Ag2ReCl6 (Fm-3m) by MACE-MPA-0 (machine-learned potential) → enthalpy of formation -0.50 eV/atom
Pt4CuAl5 (No. 123) by rev-vdW-DF2 (remark: doubtful: it includes the strain energy of another functional's geometry) → enthalpy of formation -0.79 eV/atom
Ca2BiTaO6 (No. 12) by MACE-MPA-0+D3(BJ) (machine-learned potential) → enthalpy of formation -2.77 eV/atom
CoAsO4 (No. 12) by vdW-DF2 → enthalpy of formation -1.04 eV/atom
LiPbTeF (No. 129) by WC (remark: doubtful: it includes the strain energy of another functional's geometry) → enthalpy of formation -1.29 eV/atom
NbPtIn (No. 189) by optPBE-vdW (remark: doubtful: it includes the strain energy of another functional's geometry) → enthalpy of formation -0.25 eV/atom
In4Hf3PbTe4 (No. 6) by r2SCAN+D3(BJ) → enthalpy of formation -0.05 eV/atom
CsRbMgPb (No. 40) by GGA-PBEsol → enthalpy of formation -0.13 eV/atom
Tl2NbSCl5 (No. 107) by LDA (remark: doubtful: it includes the strain energy of another functional's geometry) → enthalpy of formation -1.20 eV/atom
CaLaAuGa (F-43m) by HSE (remark: doubtful: it includes the strain energy of another functional's geometry) → enthalpy of formation -0.66 eV/atom
Ta3Cr3C2N4 (No. 156) by HSE (remark: doubtful: it includes the strain energy of another functional's geometry) → enthalpy of formation -0.53 eV/atom
V4N (No. 221) by HSE (remark: doubtful: it includes the strain energy of another functional's geometry) → enthalpy of formation -0.55 eV/atom
Co2Al3 (No. 164) by HSE (remark: doubtful: it includes the strain energy of another functional's geometry) → enthalpy of formation -0.24 eV/atom
MgZn3Se2Te2 (Cmmm) by MACE-MPA-0 (machine-learned potential) → enthalpy of formation -0.44 eV/atom
Ga2Te3 (P61) by HSE → enthalpy of formation -0.41 eV/atom [experiment: Ga2Te3 (F-43m): formation enthalpy -0.40006 eV/atom (298 K, calorimetry)]
In4HgS3 (No. 13) by HSE (remark: doubtful: it includes the strain energy of another functional's geometry) → enthalpy of formation -0.32 eV/atom